{"formula": "BaCaNi intermetallic", "sg": "P21/m", "xc": "r2SCAN+rVV10", "formation energy [eV per atom]": 0.01}
{"formula": "K2HAt", "sg": "Pnma", "xc": "r2SCAN+rVV10", "formation energy [eV per atom]": -0.88}
{"formula": "Mg5Ag intermetallic", "sg": "P4/mmm", "xc": "r²SCAN", "formation energy [eV per atom]": -0.06}
{"formula": "CuAuZn3", "sg": "P21/m", "xc": "r²SCAN", "formation energy [eV per atom]": -0.11}